r2SCAN with spin–orbit coupling predicts that TlInThCl6 in P-31c has a valence spin splitting of 0.00 meV, a valence spin splitting coefficient α of 0.00 eV Å, a conduction spin splitting of 0.00 meV and a conduction spin splitting coefficient α of 0.00 eV Å. Experimentally, Ba2TiSi2O8 (P4bm) has a bulk modulus of 56.9 GPa (fresnoite, single crystal, 298 K, adiabatic). r²SCAN gives Ba2TiSi2O8 in P4bm a gap slope with pressure of 27.6 meV/GPa, a calculated gap slope with log volume of -2.28 eV, a calculated least direct gap slope with log volume of -2.33 eV and a hydrostatic bulk modulus of 82.6 GPa. r²SCAN predicts that TaVO5 in P2_1/c has a mean Bader charge (Ta) of 3.11 e, a mean Bader charge (V) of 2.33 e and a mean Bader charge (O) of -1.09 e. r2SCAN+rVV10 predicts that BiCdInCl6 in P-31c has a distance to the next valence band of 0.37 eV. r2SCAN+rVV10 predicts that Ba3AgNbS6 in R-3c has a quadrupole coupling size (S) of 3.11 MHz and a highest NQR line (S) of 1.57 MHz. r2SCAN+U gives Ga2UBr6 in P2_1/c an effective density of valence states at 300 K of 2.5e+20 per cm³, a distance to the next valence band of its spin of 0.00 eV and a distance to the valence top of the other spin of 0.11 eV. r²SCAN gives La2MgIr3Sn4 in P-4m2 an electrons per atom (filled shells, Sn 5s) of 1.4, a band centre from the Fermi level (filled shells, Sn 5s) of -7.90 eV, an electrons per atom (filled shells, Sn 5p) of 2.8 and a band centre from the Fermi level (filled shells, Sn 5p) of -3.08 eV. r2SCAN+rVV10 predicts that C6H5N3O in P2_1/c has a mean electron effective mass of 2.50 m_e.